Relaxed structures from a DFT study of B on C's site next to B on Si's site in SiC (F-43m); 3C polytype

They can include metastable forms, forms that only their symmetry keeps from distorting, and reference structures, such as a clean host or a free molecule. Many lattices were held, and may come from another functional. Learned potentials proposed many of the starting structures, and made any amorphous part.

A supercell with the defect (2 B, 107 C and 107 Si atoms, charge -1, net moment 1 μB), relaxed in HSE06:
216
Lattice="0 13.0701 0 -13.0701 0 0 0 0 13.0701" pbc="T T T"
Si -8.713 0.002 -0.001
Si 0 0 -0.001
Si -2.178 2.177 0
Si -4.36 4.347 0.006
Si -13.068 4.357 -0.001
Si -2.178 6.533 0
Si -8.723 8.71 0.006
Si -10.893 10.892 0
Si -6.537 10.892 0
C -11.98 1.09 1.089
C -7.625 1.094 1.087
C -3.267 1.089 1.091
C -9.8 3.27 1.087
C -5.446 3.26 1.097
C -1.088 3.267 1.09
C -11.976 5.445 1.087
C -7.625 5.445 1.09
C -3.266 5.442 1.091
C -9.81 7.624 1.097
C -5.447 7.623 1.087
C -1.085 7.622 1.093
C -11.981 9.803 1.091
C -7.628 9.804 1.091
C -3.269 9.801 1.088
C -9.803 11.982 1.09
C -5.448 11.985 1.093
C -1.089 11.981 1.089
Si -10.891 0 2.179
Si -6.536 0.003 2.18
Si -2.179 0 2.178
Si -8.712 2.181 2.177
Si -4.358 2.177 2.182
Si 0 2.179 2.179
Si -10.889 4.358 2.177
Si -6.535 4.357 2.178
Si -2.179 4.357 2.18
Si -13.067 6.534 2.18
Si -8.713 6.535 2.178
Si -4.358 6.534 2.176
Si -10.893 8.712 2.182
Si -6.536 8.712 2.176
Si -2.179 8.712 2.177
Si -8.713 10.891 2.18
Si -4.359 10.891 2.177
Si 0 10.891 2.178
C -9.802 1.09 3.268
C -5.447 1.093 3.271
C -1.089 1.09 3.268
C -11.98 3.268 3.268
C -7.625 3.269 3.269
C -3.269 3.268 3.27
C -9.802 5.445 3.269
C -5.446 5.446 3.268
C -1.091 5.445 3.271
C -11.977 7.623 3.271
C -7.624 7.624 3.268
C -3.269 7.623 3.268
C -9.802 9.801 3.27
C -5.447 9.801 3.268
C -1.088 9.803 3.266
C -11.98 11.981 3.268
C -7.625 11.979 3.271
C -3.268 11.982 3.266
Si -8.713 -0.001 4.359
Si -4.358 0.004 4.355
Si 0 0.001 4.358
Si -10.891 2.18 4.358
Si -6.536 2.185 4.363
Si -2.18 2.181 4.358
Si -8.711 4.359 4.359
Si -4.36 4.361 4.363
Si -0.001 4.358 4.359
Si -10.885 6.534 4.363
Si -6.534 6.536 4.361
Si -2.187 6.535 4.365
Si -13.067 8.712 4.355
Si -8.709 8.71 4.363
Si -4.359 8.711 4.36
Si -10.89 10.891 4.358
Si -6.535 10.883 4.365
Si -2.178 10.892 4.355
C -11.98 1.09 5.446
C -7.625 1.091 5.446
C -3.269 1.092 5.446
C -9.802 3.268 5.446
C -1.091 3.27 5.448
C -11.979 5.445 5.446
C -7.625 5.445 5.445
C -5.446 7.624 5.445
C -1.081 7.624 5.437
C -11.978 9.801 5.446
C -3.265 9.805 5.441
C -9.8 11.979 5.448
C -5.446 11.989 5.437
C -1.088 11.982 5.445
C -5.449 3.277 5.454
C -3.284 5.448 5.46
C -9.794 7.621 5.454
C -7.622 9.786 5.46
Si -10.89 0 6.536
Si -6.535 0 6.535
Si -2.179 0.002 6.535
Si -8.712 2.181 6.537
Si -4.359 2.185 6.538
Si -0.001 2.18 6.536
Si -10.889 4.358 6.537
Si -2.187 4.361 6.539
Si 0 6.535 6.535
Si -10.885 8.711 6.538
Si -2.172 8.71 6.525
Si -13.068 10.891 6.535
Si -8.709 10.883 6.539
Si -4.36 10.898 6.525
Si -6.537 4.377 6.555
Si -8.693 6.533 6.555
Si -4.389 6.54 6.568
Si -6.53 8.681 6.568
C -9.802 1.091 7.623
C -5.446 1.09 7.624
C -1.091 1.094 7.624
C -11.979 3.268 7.623
C -7.625 3.267 7.623
C -3.283 3.282 7.626
C -9.803 5.445 7.623
C -1.088 5.445 7.623
C -11.981 7.624 7.624
C -3.243 7.627 7.596
C -9.788 9.787 7.626
C -5.443 9.827 7.596
C -1.087 9.804 7.621
C -11.976 11.979 7.624
C -7.625 11.982 7.623
C -3.266 11.983 7.621
C -5.529 5.511 7.69
C -7.559 7.541 7.69
B -6.674 6.396 8.575
Si -13.067 0.003 8.712
Si -8.713 0 8.713
Si -10.885 2.185 8.712
Si -6.534 2.182 8.714
Si -2.187 2.187 8.713
Si -8.693 4.377 8.711
Si -4.389 4.389 8.717
Si 0 4.357 8.713
Si -10.888 6.536 8.714
Si -2.187 6.534 8.712
Si -8.681 8.681 8.717
Si -4.357 8.713 8.674
Si -0.002 8.712 8.713
Si -10.883 10.883 8.713
Si -6.536 10.883 8.712
Si -2.177 10.893 8.711
Si -4.358 13.068 8.713
C -7.56 5.511 9.719
C -11.977 1.093 9.801
C -7.625 1.09 9.801
C -3.269 1.09 9.801
C -9.794 3.276 9.799
C -5.446 3.266 9.802
C -1.081 3.259 9.802
C -11.98 5.446 9.801
C -3.243 5.417 9.804
C -9.804 7.624 9.802
B -5.485 7.585 9.763
C -1.091 7.623 9.801
C -11.98 9.801 9.801
C -7.653 9.827 9.804
C -3.26 9.81 9.797
C -9.811 11.989 9.802
C -5.447 11.979 9.801
C -1.085 11.985 9.8
Si -10.893 0.004 10.89
Si -2.18 0 10.89
Si -13.066 2.177 10.89
Si -8.71 2.185 10.888
Si -4.358 2.182 10.89
Si -2.171 4.346 10.888
Si -10.885 4.36 10.888
Si -6.53 4.389 10.859
Si -8.681 6.54 10.859
Si -4.357 6.495 10.89
Si -0.002 6.535 10.89
Si -10.888 8.712 10.89
Si -6.575 8.713 10.89
Si -2.189 8.709 10.887
Si -8.724 10.899 10.888
Si -4.361 10.881 10.887
Si 0 10.891 10.89
Si -6.536 13.068 10.89
C -9.802 1.093 11.979
C -5.447 1.09 11.979
C -1.088 1.089 11.98
C -11.978 3.268 11.979
C -7.622 3.282 11.964
C -3.264 3.262 11.983
C -9.788 5.448 11.964
C -5.443 5.418 12.004
C -1.087 5.442 11.981
C -11.98 7.624 11.979
C -7.652 7.627 12.004
C -3.261 7.619 11.987
C -9.808 9.806 11.983
C -5.451 9.809 11.987
C -1.09 9.801 11.979
C -11.981 11.983 11.98
C -7.628 11.984 11.981
C -3.269 11.98 11.979
Si -4.359 0 13.069
Si -10.889 2.181 13.069
Si -6.535 2.186 13.062
Si -8.709 4.361 13.061
Si -10.884 6.535 13.062
Si -6.536 6.534 13.061
Si -4.361 8.709 13.059
Si 0 8.711 13.069
Si -2.181 10.889 13.067
